(101) face of α-cristobalite (SiO2) bearing 4.9 single silanols (≡Si–OH) per square nanometre, reaction O-Si(SiCl3)Cl2* + Me2NNH2 → O-Si(SiCl3)Cl(NHNMe2)* + HCl (co-reactant's ligand exchange; following O-H* + Si2Cl6 → O-Si(SiCl3)Cl2* + HCl; the grafted Si is bonded to one O of the surface; SiCl3 = trichlorosilyl), 1.63 nm² surface cell by r2SCAN+rVV10 (remark: this method missed its lab check on barriers; a higher saddle may lie on the way; no saddle was found) -> activation barrier (from the adsorbed state) 0.95 eV